Computed values

Au2SnBi2 in P21/m by GGA-PBEsol → a 5.729 angstrom, b-axis length 4.316 angstrom, lattice parameter c 10.52 angstrom, density ρ 11.89 g/cm³, average nearest-neighbor distance ⟨dNN⟩ 2.800 angstrom, β (conventional cell) 91.77 deg
Au2Cu in Pnma by GGA-PBEsol → a 5.570 angstrom, b-axis length 4.015 angstrom, lattice parameter c 8.296 angstrom, density ρ 16.38 g/cm³, average nearest-neighbor distance ⟨dNN⟩ 2.690 angstrom, min. internuclear distance 2.685 angstrom
ordered GaSe0.375S0.625 in P1 by r2SCAN+D3(BJ) → a 3.646 angstrom, b-axis length 6.314 angstrom, lattice parameter c 16.19 angstrom
IrAl2O6 in P42/mnm, Hg substituting for Al, 1 in 8 by r²SCAN → a 4.438 angstrom, lattice parameter c 8.975 angstrom, ⟨dNN⟩ (dopant site, 6-fold coordination) 2.132 angstrom, ΔV_atom/V_atom 3.826 %